Computed values

| Crystal | Space group | Case | Functional | Remark | Result |
|---|---|---|---|---|---|
| cubic V$_3$Al (110) surface | Fm-3m | 8.5 Å film | vdW-DF-C09 | - | work function 4.43 eV |
| tetragonal V$_3$CoNi$_2$ (110) surface | P4/mmm | 3.5 Å film | HSE06 | - | calculated band gap 0.00 eV |
| tetragonal HfRh$_4$Zn$_2$Si | P4/mmm | substitutional Sb impurity at the Si site, 1 in 4 | r²SCAN | - | density of states within about 0.4 eV of the Fermi level 0.265 states/eV per atom |
| YFe4As2 | P42/mnm | (100) surface, 7.1 Å film | HISS | doubtful | work function 4.61 eV |